Calculated properties

| Crystal | Space group | Case | Functional | Remark | Result |
|---|---|---|---|---|---|
| wurtzite GaN | - | interstitial tungsten (W_i), spin magnetic moments of 1 and 2 μB in charge states +3 and +2, respectively, metastable in charge state +2 | r²SCAN + one-dimensional multiphonon theory with HSE06 coupling | from an extrapolated curve; the repulsion is overstated; such values missed their lab check badly, and real capture can be far faster | direct non-radiative multiphonon capture cross-section for holes at 300 K, defect initially in charge state +2 6.4e-24 cm² |
| 4H-SiC | - | vacancy–arsenic defect pair (V_C–As_Si), C(h) and Si(h) sites, M = 0 μB (q = +1) and 1 μB (q = 0) | HSE06 + one-dimensional multiphonon theory | the carrier changes its orbital on the way; from an extrapolated curve; other routes probably dominate; such values missed their lab check badly, and real capture can be far faster | electron trapping cross-section at 300 K, direct multiphonon mechanism, trap charge +1 before capture 1.4e-15 cm²; electron trapping cross-section at 150 K, direct multiphonon mechanism, trap charge +1 before capture 1.6e-15 cm²; electron trapping cross-section at 450 K, direct multiphonon mechanism, trap charge +1 before capture 1.5e-15 cm²; nonradiative electron capture coefficient at 300 K, direct multiphonon emission, for a center initially in charge state +1 2.8e-08 cm³/s; Eσ for electron capture near 300 K, initial charge state q = +1 0.00 eV |
| ZnGaInO4 | P2/m | iron-on-gallium substitution (Fe_Ga), no cation disorder, net spin moment per supercell 4 μB in charge state +1 and 5 μB in charge state 0 | HSE06 + one-dimensional multiphonon theory | other routes probably dominate; such values missed their lab check badly, and real capture can be far faster | direct non-radiative multiphonon capture cross-section for holes at 300 K, defect initially in charge state 0 4e-17 cm²; direct non-radiative multiphonon capture cross-section for holes at 150 K, defect initially in charge state 0 5.5e-17 cm²; direct non-radiative multiphonon capture cross-section for holes at 450 K, defect initially in charge state 0 3.3e-17 cm²; Cp (300 K, direct multiphonon capture, defect charge q = 0 before capture) 3.3e-10 cm³/s; apparent activation energy Eσ for hole capture at charge 0, from the cross-section near 300 K -0.01 eV |
| bixbyite In2O3 | Ia-3 | sulfur-on-oxygen substitution (S_O), net magnetization 1 μB (q = +1), 0 μB (q = 0) | HSE06 + one-dimensional multiphonon theory | one charge is never the lowest (negative U); other routes probably dominate; such values missed their lab check badly, and real capture can be far faster | electron trapping cross-section at 300 K, direct multiphonon mechanism, trap charge +1 before capture 6.9e-15 cm²; electron trapping cross-section at 150 K, direct multiphonon mechanism, trap charge +1 before capture 1.4e-14 cm²; electron trapping cross-section at 450 K, direct multiphonon mechanism, trap charge +1 before capture 4.4e-15 cm²; nonradiative electron capture coefficient at 300 K, direct multiphonon emission, for a center initially in charge state +1 1.7e-07 cm³/s; Eσ for electron capture near 300 K, initial charge state q = +1 -0.03 eV |
| beta-Ga2O3 | - | arsenic-on-oxygen substitution (As_O), O site with 3 Ga ligands, mean bond length 1.91 Å, net spin moment 0 μB when the charge is +1 and 1 μB when it is 0, metastable geometry at charge +1 | HISS + one-dimensional multiphonon theory with HSE06 coupling | a lower electronic state was found; one charge is never the lowest (negative U); one vibration describes it poorly; from an extrapolated curve; other routes probably dominate; such values missed their lab check badly, and real capture can be far faster | electron trapping cross-section at 300 K, direct multiphonon mechanism, trap charge +1 before capture 1e-17 cm² |
| beta-Si3N4 | - | interstitial rhodium (Rh_i), net magnetization 1 μB (q = -2), 0 μB (q = -3) | DD-r²SCAN + one-dimensional multiphonon theory with HSE06 coupling | one charge is never the lowest (negative U); the same atoms are lower as another defect; the repulsion is overstated; such values missed their lab check badly, and real capture can be far faster | electron trapping cross-section at 300 K, direct multiphonon mechanism, trap charge -2 before capture 7.3e-20 cm² |
| α-Al2O3 | R-3c | vacancy of O, net spin 1 μB at charge -1 and 0 μB at charge -2 | HSE06 + one-dimensional multiphonon theory | one charge is never the lowest (negative U); such values missed their lab check badly, and real capture can be far faster | electron trapping cross-section at 300 K, direct multiphonon mechanism, trap charge -1 before capture 5.9e-22 cm²; electron trapping cross-section at 150 K, direct multiphonon mechanism, trap charge -1 before capture 1e-23 cm²; electron trapping cross-section at 450 K, direct multiphonon mechanism, trap charge -1 before capture 6.2e-21 cm²; nonradiative electron capture coefficient at 300 K, direct multiphonon emission, for a center initially in charge state -1 1.1e-14 cm³/s; Eσ for electron capture near 300 K, initial charge state q = -1 0.16 eV |
| baddeleyite-type HfO2 | - | iron-on-hafnium substitution (Fe_Hf), net magnetization 4 μB (q = 0), 5 μB (q = -1) | HSE06 + one-dimensional multiphonon theory | the spin is unsure; the host also self-traps holes; from an extrapolated curve; near or past the s-wave limit, so it only shows fast capture; such values missed their lab check badly, and real capture can be far faster | direct non-radiative multiphonon capture cross-section for holes at 300 K, defect initially in charge state -1 3.1e-14 cm²; direct non-radiative multiphonon capture cross-section for holes at 150 K, defect initially in charge state -1 6.9e-14 cm²; direct non-radiative multiphonon capture cross-section for holes at 450 K, defect initially in charge state -1 1.9e-14 cm²; Cp (300 K, direct multiphonon capture, defect charge q = -1 before capture) 2.1e-07 cm³/s; apparent activation energy Eσ for hole capture at charge -1, from the cross-section near 300 K -0.03 eV |
| α-quartz SiO2 | P3221 | hydrogen–fluorine defect pair (H_i–F_i), spin magnetic moments of 1 and 0 μB in charge states +1 and 0, respectively, metastable in charge state 0 | r²SCAN + one-dimensional multiphonon theory with HSE06 coupling | one charge would lose its carrier to a band; from an extrapolated curve; such values missed their lab check badly, and real capture can be far faster | direct non-radiative multiphonon capture cross-section for holes at 300 K, defect initially in charge state 0 1e-21 cm² |
| zinc blende Si0.5Ge0.5 | - | germanium interstitial (Ge_i), ordered compound, not a random alloy, M_tot(q = +2) = 0 μB, M_tot(q = +1) = 1 μB | r²SCAN + one-dimensional multiphonon theory with HSE06 coupling | one charge is never the lowest (negative U); from an extrapolated curve; other routes probably dominate; such values missed their lab check badly, and real capture can be far faster | direct non-radiative multiphonon capture cross-section for holes at 300 K, defect initially in charge state +1 1.6e-23 cm² |
| sinoite (Si2N2O) | - | silicon vacancy (V_Si), spin magnetic moments of 0 and 1 μB in charge states -2 and -3, respectively, metastable in charge state -2 | r²SCAN + one-dimensional multiphonon theory with HSE06 coupling | a lower electronic state was found; one vibration describes it poorly; the repulsion is overstated; such values missed their lab check badly, and real capture can be far faster | electron trapping cross-section at 300 K, direct multiphonon mechanism, trap charge -2 before capture 5.8e-24 cm² |
| monoclinic ZrO2 | - | mercury-on-zirconium substitution (Hg_Zr), net magnetization 1 μB (q = -1), 0 μB (q = -2) | r²SCAN + one-dimensional multiphonon theory with HSE06 coupling | one charge is never the lowest (negative U); the host also self-traps holes; from an extrapolated curve; other routes probably dominate; near or past the s-wave limit, so it only shows fast capture; depends on where the coupling is taken; such values missed their lab check badly, and real capture can be far faster | direct non-radiative multiphonon capture cross-section for holes at 300 K, defect initially in charge state -2 5.8e-14 cm² |